Mg1 O5 Si2 (space group Cmcm) / SevenNet-l3i5 (machine-learned potential) / GH: 81.57 GPa / polycrystalline Young's modulus (Hill): 208.9 GPa / isotropic Poisson ratio (VRH): 0.280 / polycrystalline longitudinal sound velocity: 8.859 km/s / polycrystalline shear wave velocity: 4.895 km/s / θD from elastic constants: 759.2 K
Cd2 Hg2 Se5 Zn1 (space group R3m), +2.4% (10-10) biaxial strain / r²SCAN0 (remark: doubtful: the step to a band edge, which was taken from another method's bands, may not hold here) / calculated smallest direct gap: 1.274 eV
Al1 Br6 Rb1 Zn1 (space group P312) / r²SCAN / calculated E_gap: 4.1 eV
Mg1 N4 Sr1 Ti2 (space group P4mm) / r²SCAN (remark: doubtful) / electron effective mass m*: 0.32 m_0